Computed values

## KAg2In3 (P6/mmm)
r2SCAN results
ΔEf: -0.11 eV/atom